DFT results

Formula & Symmetry & Case & Method & Remark & Result & experiment \\
\hline
Sr2HfFeO6 & Fm-3m & +1.6% biaxial strain in the (001) plane, other dimensions held & DFT-PBEsol & - & density of states within about 0.2 eV of the Fermi level 0.384 states/eV per atom; spin polarisation near the Fermi level -99.99 %; largest spin moment on one atom 1.669 μB & - \\
Ti3VAl2C2 & P3m1 & -1% equibiaxial strain in (0001) & DFT-r2SCAN & - & density of states within about 0.2 eV of the Fermi level 0.381 states/eV per atom; energy relative to the unstrained cell 2.802 meV/atom; mean in-plane stress, positive in tension -3.502 GPa & - \\
WHfS2Te2 & P-6m2 & - & LDA (VWN) & - & density of states within about 0.2 eV of the Fermi level 0.499 states/eV per atom & - \\
ZrTi2N3 & I4/mmm & - & rSCAN & - & density of states within about 0.2 eV of the Fermi level 0.366 states/eV per atom & - \\
FeS & Fm-3m & - & PBE+D2 & not the ground state & density of states within about 0.2 eV of the Fermi level 1.474 states/eV per atom; mean Fermi velocity 3.064 10⁵ m/s; spin polarisation near the Fermi level -67.42 %; largest spin moment on one atom 2.809 μB & FeS (hexagonal): ordered moment = 4 μB (for Fe, neutron diffraction) \\
La2TiRuO6 & P4/mmm & - & DFT-PBE & - & density of states within about 0.2 eV of the Fermi level 0.246 states/eV per atom & - \\
CaPtCdSn & Amm2 & -1.5% equibiaxial strain in (010) & DFT-PBE & doubtful: the k-mesh, or the interpolation on it, may be too coarse & density of states within about 0.2 eV of the Fermi level 0.316 states/eV per atom & - \\
LiAg2 & Fd-3m & +2% biaxial strain in (001), no Poisson relaxation & AM05 & - & density of states within about 0.2 eV of the Fermi level 0.321 states/eV per atom & - \\
MnCo3 & P4/mmm & - & DFT-PBEsol & doubtful & density of states within about 0.2 eV of the Fermi level 1.111 states/eV per atom & - \\
CoCu2Ag & P2/m & - & revTPSS & - & density of states within about 0.2 eV of the Fermi level 0.700 states/eV per atom; mean Fermi velocity 3.413 10⁵ m/s; spin polarisation near the Fermi level -57.33 %; largest spin moment on one atom 1.811 μB & - \\
B2 CoGa & Pm-3m & - & DFT-PBEsol & - & density of states within about 0.2 eV of the Fermi level 0.591 states/eV per atom & - \\
FePtNi6 & P4/mmm & -4.5% equibiaxial strain in (001) & DFT (LDA) & - & density of states within about 0.2 eV of the Fermi level 1.315 states/eV per atom; spin polarisation near the Fermi level -56.69 %; largest spin moment on one atom 2.642 μB & - \\